Calculated properties

When Al5Au4MgSm (I-4m2) is calculated with PBEsol, the energy of formation is -0.6 eV per atom.
When CrIn2Ti5 (I4/mcm) (double counting: fixed, bands: pbesol, kelvin: 600) is calculated with PBEsol+DMFT at 600 K with a fixed double counting, paramagnetic, the paramagnet's gap by DMFT is 0.0 eV, the mass enhancement by DMFT is 1.30, the electronic heat capacity coefficient γ by DMFT, per formula unit is 27.4 mJ/(mol K²), the paramagnet's largest lasting local moment along one axis by DMFT is 0.28 μB and the largest instantaneous local moment along one axis by DMFT is 2.08 μB.
When AlSbO4 (aluminum antimonate) (P-421m) is calculated with r2SCAN+rVV10, the density is 5.79 g/cm³, the energy above competing phases is -107 meV/atom and the cohesive energy is 5.37 eV/atom.
We ran r²SCAN on the AuInO4Zn2(10-14) surface (R-3m) and found that its work function is 5.0 eV.
When Ba2Fe3O7 (I-4) is calculated with HSE06, the calculated least direct gap is 3.57 eV.
We ran AFQMC on the volume (with the RPA's size correction and r2SCAN+rVV10's curve) on ZnCO3·5H2O (P1) and found that its volume by AFQMC is 8.46 Å³ per atom.
When CaRu2Se5 (Pca21) is calculated with r²SCAN, the net moment is 0.0 μB per atom.
We ran PBEsol+DMFT at 600 K with a fixed double counting, paramagnetic on BaNi9 (P-3) (double counting: fixed, bands: pbesol, kelvin: 600) and found that its paramagnet's gap by DMFT is 0.0 eV, its mass enhancement by DMFT is 1.98, its electronic heat capacity coefficient γ by DMFT, per formula unit is 168.0 mJ/(mol K²), its paramagnet's largest lasting local moment along one axis by DMFT is 0.31 μB and its largest instantaneous local moment along one axis by DMFT is 1.04 μB.